Calculated properties

With r2SCAN+SOC, we obtain for the neutral Ta vacancy (VTa) in TiTa₂AlC₂ in P6₃/mmc (48-atom supercell, referenced to the pure elements) a formation energy E_f of 4.44 eV.
With BEEF-vdW, we obtain for the neutral Ta vacancy (VTa) in TaRuPtPd in Pmmm (32-atom supercell, referenced to the pure elements) (remark: doubtful: it includes the strain energy of another functional's geometry) a formation energy E_f of 3.32 eV.
With TM, we obtain for the neutral Mg vacancy (VMg) (14-fold site) in Mg₄Pt₂PdAu in R-3m (32-atom supercell, referenced to the pure elements) (remark: doubtful: it includes the strain energy of another functional's geometry) a formation energy E_f of 2.87 eV.
Calculations on the neutral Pd vacancy (VPd) (11-fold site) in ordered Sr₀.₅Ca₀.₅Pd₂In in P-6m2 (32-atom supercell, referenced to the pure elements) with DFT-HSE06 (remark: doubtful: it includes the strain energy of another functional's geometry) yield a formation energy E_f of 1.42 eV.
Calculations on a neutral As vacancy (site 1 of 3) in La2AgCu3As4 in P-4m2 (30-atom cell, from the pure elements) with DFT-PBEsol yield a formation energy E_f of 0.78 eV.
Calculations on the neutral S vacancy (VS) (site 1 of 2) in ordered ZnS₀.₇₅Te₀.₂₅ in P-4m2 (32-atom supercell, referenced to the pure elements) with DFT-r2SCAN (remark: doubtful: it includes the strain energy of another functional's geometry) yield a formation energy E_f of 3.90 eV.
Calculations on a neutral Sc antisite on the Ag site (ScAg) (next to 11 Ag and 1 Sc) in ScAg₈ in I4/mmm (27-atom cell, Ag-rich growth conditions) with MACE-MPA-0 (machine-learned potential) yield a formation energy E_f of 0.16 eV.
With SevenNet-0 (machine-learned potential), we obtain for the neutral O vacancy (VO) (next to 4 In) in ordered In₁.₅Al₀.₅O₃ in P-6m2 (30-atom supercell, referenced to the pure elements) a formation energy E_f of 3.45 eV.
Calculations on the neutral Ir vacancy (VIr) (site 2 of 2) in Ir₃Pt in I4/mmm (32-atom cell, Pt-rich growth conditions) with PET-OMat-S (machine-learned potential) yield a formation energy E_f of 1.17 eV.
With PBEsol+D3(BJ), we obtain for the neutral K self-interstitial (Kᵢ) in K₂Na₃AuO₄ in C2/m (30-atom supercell, referenced to the pure elements) (remark: doubtful: it includes the strain energy of another functional's geometry) a formation energy E_f of 1.07 eV.
Calculations on a neutral Se antisite on the Ge site (SeGe) (site 1 of 4) in ordered Sn₀.₅Ge₀.₅Se₀.₁₂₅Te₀.₈₇₅ in P1 (32-atom supercell, referenced to the pure elements) with MACE-MPA-0 (machine-learned potential) yield a formation energy E_f of 0.80 eV.
With r2SCAN+rVV10, we obtain for the neutral Fe vacancy (VFe) (next to 2 Fe and 10 Pd) in Fe₃Pd₅ in Cmmm (32-atom cell, Pd-rich growth conditions) a formation energy E_f of 1.02 eV.
Calculations on the neutral Zn self-interstitial (Znᵢ) in ordered Hg₀.₄Zn₀.₆S₀.₆Se₀.₄ in R3m (40-atom supercell, referenced to the pure elements) with r2SCAN+D3(BJ) yield a formation energy E_f of 2.29 eV.
Calculations on a neutral Ga interstitial in Ga5AlAs5Sb in Pm (24-atom cell, from the pure elements) with vdW-DF2 (remark: doubtful: it includes the strain energy of another functional's geometry) yield a formation energy E_f of 3.26 eV.
With DFT-PBEsol, we obtain for the neutral Fe vacancy (VFe) in FeCo₅Ga₂ in I4/mmm (32-atom supercell, referenced to the pure elements) a formation energy E_f of 1.90 eV.
Calculations on the neutral Se vacancy (VSe) (site 3 of 3) in Pb₃SnSe₄ in Pmn2₁ (32-atom supercell, referenced to the pure elements) with DFT-HSE06 (remark: doubtful: it includes the strain energy of another functional's geometry) yield a formation energy E_f of 2.25 eV.